| crystal | space group | functional | remark | atomic volume [A^3/atom] |
|---|---|---|---|---|
| Li7Mg | P-6m2 | DFT (PBEsol) | doubtful: the k-mesh, or the interpolation on it, may be too coarse | 20 |